Computed values

Q: What does r2SCAN+rVV10 give for the etch reaction ScF3(s) + PMe3(g) → ScF3(PMe3)(g) of solid ScF₃ (Pm-3m)?
A: The ΔE_overall per atom removed is 2.39 eV.

Task: estimate the RPBE//r2SCAN+rVV10 result for the reaction Hf* + 4 Cl* + 2 CH3SH(g) → Hf vacancy + HfCl2(SCH3)2(g) + 2 HCl(g) at a top Hf atom (originally bonded to 4 O and 3 Cl) on chlorine-terminated m-HfO₂(-111) with a Cl surface density of 9.2 nm⁻² (simulation cell with a 1.31 nm² cross-section parallel to the surface) (remark: r2SCAN+rVV10 missed its lab check on which materials etch; includes the strain of a crowded layer; may include a rearrangement of the surface).
Answer: ΔE_overall per atom removed -0.95 eV

Task: estimate the RPBE//r2SCAN+rVV10 result for the etch reaction LaCl3(s) + HI(g) → LaCl2I(g) + HCl(g) of solid LaCl₃ (P63/m) (remark: only r2SCAN+rVV10 has a lab check's verdict).
Answer: ΔE_overall per atom removed 1.54 eV

Task: estimate the rev-vdW-DF2//r2SCAN+rVV10 result for the etch reaction NiCl2(s) + dmpe(g) → NiCl2(dmpe)(g) (dmpe = 1,2-bis(dimethylphosphino)ethane) of solid NiCl₂ (R-3m) (remark: only r2SCAN+rVV10 has a lab check's verdict; another spin state is close in energy).
Answer: ΔE_overall per atom removed -1.24 eV

Task: estimate the r2SCAN+rVV10 result for the reaction In* + 3 F* + TMEDA(g) → In vacancy + InF3(TMEDA)(g) (TMEDA = tetramethylethylenediamine) at a top In atom (originally bonded to 3 O and 3 F) on In₂O₃(111) (bixbyite, Ia-3, fluorinated surface, 3.4 F/nm²) (simulation cell with a 1.78 nm² cross-section parallel to the surface) (remark: not checked against measurements).
Answer: ΔE_overall per atom removed 4.10 eV

Q: What does ωB97M-V//r2SCAN+rVV10 give for the reaction Al* + 3 F* + 3 CH3OH(g) → Al vacancy + Al(OCH3)3(g) + 3 HF(g) at a top Al atom (originally bonded to 3 F and 3 O) on fluorinated α-Al2O3(0001), with 10.2 F per nm² (in a rebuilt form of the surface, 1.37 nm² cell) (remark: r2SCAN+rVV10 missed its lab check on which materials etch; the starting site has a lower form; the surface has many rebuilt forms, and lower ones may exist)?
A: The ΔE_overall per atom removed is 6.08 eV.

Task: estimate the HSE06-D3(BJ)//r2SCAN+rVV10 result for the etch reaction NiO(s) + 2 HCOOH(g) → Ni(HCOO)2(g) + H2O(g) of bulk NiO (Fm-3m) (remark: only r2SCAN+rVV10 has a lab check's verdict; another spin state is close in energy).
Answer: ΔE_overall per atom removed 1.38 eV

Task: estimate the HSE06-D3(BJ)//r2SCAN+rVV10 result for the reaction Hf* + 4 F* + H(Me2amd)(g) → Hf vacancy + HfF3(Me2amd)(g) + HF(g) (Me2amd = N,N'-dimethylacetamidinate) at a top Hf atom (originally bonded to 6 F) on amorphous HfF4 (1.39 nm² cell) (remark: r2SCAN+rVV10 missed its lab check on which materials etch; one site of one small amorphous model).
Answer: ΔE_overall per atom removed 2.86 eV

Task: estimate the HSE06-D3(BJ)//r2SCAN+rVV10 result for the reaction Zr* + 4 F* + 2 HCl(g) → ZrF2Cl2(g) + 2 HF(g) at the added Zr atom (originally bonded to 6 F) on β-ZrF4(100) with one added ZrF4 unit (1.54 nm² cell) (remark: r2SCAN+rVV10 missed its lab check on which materials etch).
Answer: ΔE_overall per atom removed 1.93 eV

Task: estimate the ωB97M-V//r2SCAN+rVV10 result for the reaction Ga* + 3 F* + Hacac(g) → GaF2(acac)(g) + HF(g) at the added Ga atom (originally bonded to 6 F) on GaF₃(01-12) with one added GaF₃ unit (simulation cell with a 2.01 nm² cross-section parallel to the surface) (remark: r2SCAN+rVV10 missed its lab check on which materials etch).
Answer: ΔE_overall per atom removed 1.69 eV

Q: What does rev-vdW-DF2//r2SCAN+rVV10 give for the reaction Al* + 3 F* + 2 H2(g) → Al vacancy + AlH2F(g) + 2 HF(g) at a top Al atom (originally bonded to 4 F and 2 O) on amorphous AlOF (in a rebuilt form of the surface, 1.39 nm² cell) (remark: r2SCAN+rVV10 missed its lab check on which materials etch; one site of one small amorphous model)?
A: The ΔE_overall per atom removed is 7.95 eV.

Task: estimate the r2SCAN+rVV10 result for the etch reaction MgCl2(s) + 2 NH3(g) → Mg(NH2)2(g) + 2 HCl(g) of solid MgCl₂ (R-3m).
Answer: ΔE_overall per atom removed 5.80 eV